W2TaMo3 (Cmm2) by WC → mean density of states in a window of roughly ±0.2 eV centred on EF 0.472 states/eV per atom
TaNi6In (P-6m2) by r²SCAN → resistivity ρ at 300 K 38.5 μΩ·cm